Computed values

| Compound | Symmetry | Case | Functional | Remark | Result |
|---|---|---|---|---|---|
| interstitial O near the interface of amorphous HfO2 on amorphous Al2O3 | - | 1.8 Å into the amorphous HfO2 from interface 1, bonded to 2 Al + 1 O at charge +2, bonded to 4 Al at charge -2 | hybrid DFT (HSE06) | one site in one model; its depth differs with its charge | net spin magnetic moment in charge state -1 1 μB; closest-neighbor bond length of the O atom, to Al, charge state -1 1.955 angstrom; intrinsic atomic orbital (IAO) partial charge of O in charge state -1 -0.48 e; highest Hirshfeld atomic spin density, on O, q = -1 0.75 μB |
| Ge | - | $\mathrm{Se_{Ge}}$, charge-state-specific ground-state geometry | DD-r2SCAN | - | isotropic elastic dipole in charge state 0 (positive for lattice expansion) 7.0 eV |
| amorphous oxide of Ga and Zn in the atomic ratio 1:1 | - | Ga atom (bonded to 4 O; 3.38 Å from the defect) at an O vacancy (charge +2; the missing O was bonded to 1 Ga and 2 Zn; nearest metals Zn at 2.5 Å, Zn at 2.5 Å, Ga at 2.8 Å, Ga at 3.1 Å and Ga at 3.4 Å) | DFT (r2SCAN) | not checked against measurements; a learned potential made the glass; includes a lasting rearrangement of the glass; without the cell's charged background, about 0.2 eV higher per unit of positive charge; with the core hole its sign may differ | initial-state Ga 1s core-level shift (CLS) from the mean Ga binding energy in the defect-free film -0.09 eV; Ga 1s binding energy shift in the initial-state approximation, relative to the same atom without the defect -0.12 eV |
| uncovered (110) face of molybdenum | - | band of the antisymmetric deformation of CH3 bonded to Si (2 modes per cell) at the reacting site after the step SiHMe3 → SiMe3* + H*, supercell cross-section 1.1 nm² | r2SCAN+rVV10 | such values missed their lab check in r2SCAN+rVV10; the product may have lower forms | intensity-weighted band center in the harmonic approximation 1440 cm^-1; harmonic vibrational frequency upon H-to-D isotopic substitution 1041 cm^-1 |
| zinc telluride (ZnTe) | F$\bar{4}$3m, No. 216 | (110)-oriented surface, optimized 1×1 slab, 19.5 Å thick, cut between layers with spacing d = 2.16 Å, Zn + Te termination at both top and bottom | DFT (r2SCAN) | may be a surface state | ionization potential (IP) of the highest occupied state 5.40 eV |
| ligand-exchange pathway from TiH$_{3}$Br + BH$_{3}$ to TiH$_{4}$ + BH$_{2}$Br in the gas phase | - | - | ωB97X-D3(BJ) | - | reaction entropy ΔS$_{r}$ (298 K, 1 bar) -1.7 J/(mol K); ZPE contribution to the enthalpy of reaction -4.0 kJ/mol |
| CH$_{2}$CHCH$_{2}$(ads) → CH$_{2}$CHCH(ads) + H(ads) on RhSi(011) (MnP structure, b < a < c), Si termination, Si precoverage 10.1 nm⁻² | - | cell cross-section 1.58 nm^2 | harmonic transition-state theory on RPBE//rev-vdW-DF2 | the surface itself rearranges; the search may have missed a lower arrangement of the layer | common logarithm of the rate constant of the back reaction in s⁻¹ per site, at 300 °C and unit coverages -3.3 |
| surface-fluorinated monoclinic HfO$_{2}$($\bar{1}$11) (F coverage: 18.3 atoms/nm²) | - | ligand transfer F* + SiCl(CH3)3 → Cl* + SiF(CH3)3, which hands Cl to a top Hf atom (originally bonded to 5 F and 3 O), 1.31 nm^2 surface supercell | r2SCAN+rVV10 | not checked against measurements; a surface atom is also pulled from its site; the starting site has a lower form; the surface is metastable, as it has a lower form | reaction energy from the separated reactants to the adsorbed products, before desorption 0.19 eV |